Q: What does rev-vdW-DF2 give for HfSiC<sub>2</sub> (R3m) (+1% equibiaxial strain in (0001))?
A: The volume is 13 Å³ per atom.

Task: estimate the PBEsol+SOC result for ordered GaP<sub>0.25</sub>As<sub>0.75</sub> (Amm2).
Answer: mean electron mass 0.05 electron masses
In the lab, GaP0.25As0.75 (alloy, F-43m) shows an electron mass of 0.15 m_e (5.7e+18 carriers per cm³, 300 K, n-type, reflectivity and Faraday rotation).

Task: estimate the PBEsol result for In<sub>2</sub>Ga<sub>2</sub>AlN<sub>5</sub> (I-4m2).
Answer: hole mass (harmonic mean over directions) 0.263 m_e

Task: estimate the PET-MAD-S 1.6 (machine-learned potential) result for Zr4C3Si (P63/mmc).
Answer: lowest optical phonon at the zone centre (negative if imaginary) 51.21 cm⁻¹